Computed values

GaAs (F-43m), zinc interstitial at the As-core Lomer edge dislocation, Burgers vector 1/2⟨110⟩, line along ⟨110⟩, glide plane (001), core structure: 5/7 ring, one defect per 16.0 Å of line | r²SCAN (remark: not checked against measurements; the crystal between the cell's cores is strongly sheared) | transition level above the bulk valence band (+2/0, in the bulk) 0.55 eV
SiC (P6_3mc), substitutional Cu on the Si site at the C core of the vacancy Frank partial, 4H polytype, b = 1/4[0001], ξ along ⟨11-20⟩, faulted (0001) plane, lowest-energy core among those searched, 12.3 Å line length per defect | r²SCAN (remark: not checked against measurements) | transition level above the bulk valence band (+1/-1, at the core) 1.10 eV | transition level above the bulk valence band (+1/0, in the bulk) 0.01 eV | transition level above the bulk valence band (0/-1, in the bulk) 0.97 eV | transition level above the bulk valence band (-1/-2, in the bulk) 1.63 eV | transition level above the bulk valence band (-2/-3, in the bulk) 2.35 eV
InP (F-43m), In-site Mg in the core of the 30° In-core Shockley partial, Burgers vector 1/6⟨112⟩, line along ⟨110⟩, glide plane (111), core structure: glide set, with its core atoms paired along the line, one defect per 16.7 Å of line | r²SCAN (remark: not checked against measurements; includes the potential of a charged line, which depends on the cell) | transition level above the bulk valence band (+1/-1, at the core) 0.87 eV
Si (Fd-3m), iron on the silicon site at the undissociated 60° dislocation, Burgers vector 1/2⟨110⟩, line along ⟨110⟩, glide plane (111), core structure: glide set, with a 5/7 ring and its core atoms paired along the line, one defect per 15.4 Å of line | r²SCAN (remark: not checked against measurements) | transition level above the bulk valence band (+1/0, in the bulk) 0.07 eV | transition level above the bulk valence band (0/-1, in the bulk) 0.34 eV